DFT results

IrSb2O5 (Pc) by r2SCAN+rVV10 => E$_{form}$ -1.3 eV/atom